Calculated properties

We ran r2SCAN+rVV10 on the reaction N-H* + SiCl4 → N-SiCl3* + HCl (first ligand exchange) on AlN(10-10) with Al-NH2 and N-H surface groups, one on each top Al and N atom (surface cell area 0.93 nm²) (remark: the saddle may be that of another motion) and found that its zero-point correction to the activation barrier (from the adsorbed state) is -0.04 eV and its zero-point correction to the transition-state energy (relative to the separated reactants) is 0.04 eV. When the O PKA in indium gallium zinc oxide (Ga/Zn-ordered layered cell with b shortest and c longest, coordinated by 2 Ga and 2 Zn, 182-atom cell at 0 K, launched roughly opposite one of its bonds (≈3° off), 62° off the closest bond direction, 102° to c, missing the O atom 4.2 Å downrange by 1.0 Å) is calculated with r2SCAN molecular dynamics, the greatest kinetic energy of any other atom (after a recoil of 11.9 eV) is 0.7 eV, the greatest kinetic energy of any other atom (after a recoil of 14.3 eV) is 1.6 eV and the greatest kinetic energy of any other atom (after a recoil of 17.2 eV) is 3.2 eV. We ran RPBE//r2SCAN+rVV10 on the reaction 1/2 N2(g) → N(surface) on initially bare Mo(211), after adsorbing 12.4 N per nm² (0.97 nm² cell) (remark: r2SCAN+rVV10 missed its lab check; a rebuilt layer, which a real surface needn't reach; r2SCAN+rVV10's magnetism here may be an artefact) and found that its mean reaction energy (from zero up to this coverage) is -1.02 eV and its mean reaction energy (from 8.3 per nm² up to this coverage) is -0.75 eV. We ran DFT-PBEsol on layered hexagonal (held flat) Al0.75Sc0.25N with O on 6.25% of the anion sites and compensating vacancies on 2.08% of the cation sites (clamped to the wurtzite phase's (0001) plane at +1% biaxial strain, one quasi-random Al35Sc12N45O3 cell) (remark: the same calculation in HSE06 missed its lab check) and found that its computed band gap (counting any defect levels) is 1.9 eV. When the complex formed by strontium replacing zirconium and niobium replacing zirconium in monoclinic zirconium(IV) oxide (charge 0, spin 1/2, about C1 symmetry, nucleus: O with 2 Zr at 2.04 to 2.10 Å, 1 O at 2.09 Å and 1 Sr at 2.38 Å, with the most spin) is calculated with DFT-HSE06 (remark: this charge is never the stable one), the net p spin on the atom (in its PAW sphere) is 0.463 electrons. We ran RPBE on r2SCAN+rVV10 geometries on a wurtzite Al0.67Sc0.33N(0001) capacitor with Ru(0001) electrodes under short-circuit boundary conditions (8 cation planes thick, ordered alloy with zigzag chains of the rarer cation, hcp Ru strained to fit the film, abrupt single-domain model, with 1/3 N removed for each outermost cation at its top interface, polarized away from the top interface) (remark: the same calculation in HSE06 missed its lab check) and found that its electron barrier (interface that the polarization points away from) is 1.16 eV, its electron barrier (interface that the polarization points toward) is 1.57 eV, its hole barrier (interface that the polarization points away from) is 1.82 eV and its hole barrier (interface that the polarization points toward) is 1.42 eV. When F interstitial near the amorphous HfO2/amorphous InGaZnO4 interface (5.0 Å into the amorphous InGaZnO4 from interface 2, bonded to 1 In + 1 Zn at charge -1, Fermi level at the VBM of amorphous InGaZnO4, against F2 molecules) is calculated with DFT-r2SCAN (remark: one site in one model; not checked against measurements), the formation energy (charge -1) is -0.99 eV. We ran r2SCAN+rVV10 on the etch step (*NH)SiF3 + HF(g) → *NH2 + SiF4(g) (HF breaking the last Si-N back bond) on α-cristobalite SiO2(101) with 4.9 single silanols per nm² (1.63 nm² cell) (remark: this method missed its lab check on barriers; the reference surface relaxed to a lower form; the saddle covers only part of the step) and found that its activation barrier (from the adsorbed state) is 0.88 eV, its transition-state energy (relative to the separated reactants) is 0.22 eV and its reverse barrier (from an intermediate) is 1.08 eV. When Y,W co-doped antipolar orthorhombic Pbca Hf0.5Zr0.5O2 with 12.5% Y and 6.25% W on the cation sites (no applied stress, one SQS realization with cell contents Hf13Zr13Y4W2O64) is calculated with r2SCAN+rVV10 (remark: not checked against measurements), the energy relative to the polar Pca21 phase is -7.3 meV per formula unit. We ran DFT-r2SCAN on an O atom (bonded to 1 In and 3 Zn; 2.88 Å from the defect) at an O vacancy (charge +2; the missing O was bonded to 1 In and 3 Zn; nearest metals Zn at 2.3 Å, In at 2.3 Å, Zn at 2.6 Å, Zn at 2.7 Å and Zn at 2.7 Å) in amorphous In-Zn oxide (In:Zn = 1:3) (remark: not checked against measurements; a learned potential made the glass; without the cell's charged background, about 0.2 eV higher per unit of positive charge; with the core hole its sign may differ) and found that its initial-state O 1s binding-energy shift (relative to its element's mean in the defect-free film) is 0.12 eV and its initial-state O 1s binding-energy shift (relative to the same atom without the defect) is 0.26 eV. When a Ga atom (neighbours O at 1.85, 1.87 and 1.91 Å; H at 1.55 Å; nearest metal Ga at 3.09 Å; 1.55 Å from the defect) at interstitial H (charge -1; as H on metal; nearest metals Ga at 1.6 Å, Ga at 2.5 Å, Zn at 2.7 Å, Ga at 2.8 Å and Zn at 3.0 Å) in amorphous ternary oxide containing gallium and zinc in a mole ratio of 1 to 1 is calculated with LAK ΔSCF on r2SCAN geometries (remark: not checked against measurements; a learned potential made the glass; usually not the lowest form at this charge; includes a lasting rearrangement of the glass; without the cell's charged background, about 0.2 eV higher per unit of positive charge), the core-level Ga 2p binding-energy shift (relative to its element's mean in the defect-free film) is -0.18 eV. We ran DFT-HSE06 on Hg on Ga's site in zinc-blende GaP (space group F-43m) (charge 0, spin 1/2, about Cs symmetry, nucleus: P with 4 Ga at 2.36 Å, 7.84 Å from the atom with the most spin, mean of 2 alike) (remark: probably depends on the cell's size; sensitive to the k-mesh; the isotropic part lacks core polarization) and found that its principal ³¹P hyperfine value (smallest in size) is -1.46 MHz, its principal ³¹P hyperfine value (middle in size) is -1.93 MHz and its principal ³¹P hyperfine value (largest in size) is 26.9 MHz. When vacancy-mediated migration of scandium in Ru2Al3 (space group I4/mmm) (Ru-substitutional, in a pair with V_Ru, rich limits at Δμi = 0 or zero vacancy formation energy, whichever is reached first, without other compounds) is calculated with optB86b-vdW on r2SCAN geometries (remark: the same calculation in r2SCAN missed its lab check; a structure wasn't relaxed in its final electronic state; an upper bound; diffusion in real samples may be far faster), the activation energy of diffusion with equilibrium vacancies (Ru-rich) is 4.99 eV and the activation energy of diffusion with equilibrium vacancies (Al-rich) is 3.31 eV. We ran DD-r2SCAN on the complex formed by magnesium replacing boron and carbon replacing boron in zinc-blende boron nitride (lowest-energy configuration for each charge state) (remark: not checked against measurements) and found that its transition level above valence band (+1/0) is 0.42 eV, its pressure coefficient of the transition level's height above the valence band (+1/0) is 0 meV/GPa and its pressure coefficient of the transition level's depth below the conduction band (+1/0) is 4 meV/GPa. We ran DFT-r2SCAN on Al substituting for Hf at the (101) twin boundary in monoclinic HfO2 (substituting on the most open Hf site, charge -1, one solute atom per 0.82 nm²) (remark: not checked against measurements; no finite-size charge correction) and found that its segregation energy from a substitutional site in bulk HfO2 (negative if bound) is -0.44 eV. When nickel replacing silicon in disilicon dinitride oxide (space group Cmc2_1) (+1 charge state, S = 5/2, symmetry close to C1) is calculated with PBEsol on HSE06 geometries, the net spin on all the N atoms is 2.46 electrons, the net spin on all the Ni atoms is 1.90 electrons, the net spin on all the O atoms is 0.53 electrons and the net spin on all the Si atoms is 0.11 electrons. When an O atom (bonded to 3 Ga; 3.45 Å from the defect) at an O vacancy with two H 2.7 and 4.2 Å away (charge +2; as one H on metal and a hydroxyl; the missing O was bonded to 3 Ga; the metals nearest to the vacant site are Ga at 2.0 Å, Ga at 2.1 Å, Ga at 2.4 Å, Ga at 2.8 Å and Ga at 3.4 Å) in amorphous ternary oxide containing gallium and zinc in a mole ratio of 5 to 1 is calculated with DFT-r2SCAN (remark: such values missed their lab check; a learned potential made the glass), the quadrupole coupling C_Q of ¹⁷O is 5.76 MHz and the field-gradient asymmetry η is 0.32. We ran harmonic transition-state theory on rev-vdW-DF2 on the elementary step MoO2Br2* → MoO2Br* + Br* on tetragonal MoSi2(112) (Si termination) with CH3 pre-adsorbed at 6.5 per nm² (1.24 nm² surface supercell) (remark: this method missed its lab check on clean surfaces' barriers; the layer has a lower arrangement that the search missed; the saddle has no imaginary mode on a rigid slab; the surface itself rearranges; the layer rearranges into a higher form than its reference, and a lower one may exist; may include a further rebuilding of the surface; may be too fast, as any rise to the separated fragments isn't counted) and found that its log10 of the reaction probability per collision from the gas (300 °C, if the layer doesn't block it) is 0.0. We ran DFT-PBEsol on sphalerite-structure Al0.75Sc0.25N:(Ca,Hf) with 4.17 at.% Ca and 4.17 at.% Hf relative to all cations (no applied stress, one SQS realization with cell contents Al32Sc12Hf2Ca2N48) (remark: not checked against measurements) and found that its energy relative to the wurtzite phase is 118.2 meV per formula unit. We ran DFT-PBEsol on the band of the antisymmetric Hf-O stretch of O bonded to two Al and Hf (mixed with the Al-O stretch of O bonded to two Al and Hf; one mode per cell) at the reacting site after the step O-H* + O-Hf(OH)3* → (O)2Hf(OH)2* + H2O (earlier: HfCl4 binds at O-H and loses Cl as HCl, then H2O replaces the grafted group's Cl with OH, releasing HCl (three times)) on α-Al2O3(0001) (hydroxylated, bridging OH: 15.3 nm⁻²) (1.4 nm² supercell) (remark: not checked against measurements; the product may have lower forms; less sure, as it couples to atoms that were held) and found that its infrared intensity (per cell, field normal to the surface) is 26 km/mol. When gaseous PdCpF (name: (cyclopentadienyl)fluoropalladium) is calculated with G0W0@ωB97X-D3(BJ)//ωB97X-D3(BJ) (remark: not checked against measurements; a ground state's spin is unsure), the binding energy of occupied level 7 (counted from the highest, with levels of like energy grouped) is 11.0 eV, the binding energy of occupied level 8 (counted from the highest, with levels of like energy grouped) is 11.5 eV, the binding energy of occupied level 9 (counted from the highest, with levels of like energy grouped) is 11.8 eV, the binding energy of occupied level 10 (counted from the highest, with levels of like energy grouped) is 12.7 eV, the binding energy of occupied level 11 (counted from the highest, with levels of like energy grouped) is 12.7 eV and the binding energy of occupied level 12 (counted from the highest, with levels of like energy grouped) is 13.0 eV. We ran DFT-HSE06 on rhenium replacing magnesium in MgZn3Se4 (space group P-43m) (alloy with an ordered atomic arrangement) (remark: a charge may not be stable) and found that its highest stable charge is 3 e. We ran BEEF-vdW on rescaled rev-vdW-DF2 geometries on F absorbed interstitially just under the Si-terminated IrSi(011) surface (cell axes with b < a < c, 1.3 F/nm², most stable site within the top 2.15 Å) (remark: the same calculation in rev-vdW-DF2 missed its lab check on pure metals; a host atom moved far off its site) and found that its absorption energy (F taken from gaseous HF minus ½ H2, negative if exothermic) is 2.60 eV and its energy relative to F on the surface is 4.26 eV. We ran r2SCAN+rVV10 on the etch step (*As)2(*AsCl)GaCl → the surface without it + GaCl(g) (GaCl leaving; once the site has reacted with 1 Cl2) on bare (110) surface of GaAs (1.35 nm² supercell) (remark: not checked against measurements) and found that its reaction energy (to the separated products) is 2.73 eV and its desorption energy of the gaseous product is 1.16 eV.